compound, space group, functional, result
cubic BPd3Yb, #221, DFT-r2SCAN, "ε″ (interband, 3 eV) 7.6; ε″ (interband, 5 eV) 5.0"
monoclinic Ge2Pd3Y2, #12, DFT-r2SCAN, "ε″ (interband, 0.5 eV) 38; ε″ (interband, 0.75 eV) 42; ε″ (interband, 1 eV) 33; ε″ (interband, 1.25 eV) 22; ε″ (interband, 1.5 eV) 21; ε″ (interband, 2 eV) 15"
orthorhombic Au3Ba2Pd, #25, DFT-r2SCAN, "ε″ (interband, 0.5 eV) 30; ε″ (interband, 0.75 eV) 13; ε″ (interband, 1 eV) 9.0; ε″ (interband, 1.25 eV) 12; ε″ (interband, 1.5 eV) 13; ε″ (interband, 2 eV) 11"
monoclinic As3GeP2Sc6, #12, DFT-r2SCAN, "ε″ (interband, 0.5 eV) 27; ε″ (interband, 0.75 eV) 22; ε″ (interband, 1 eV) 19; ε″ (interband, 1.25 eV) 14; ε″ (interband, 1.5 eV) 13; ε″ (interband, 2 eV) 12"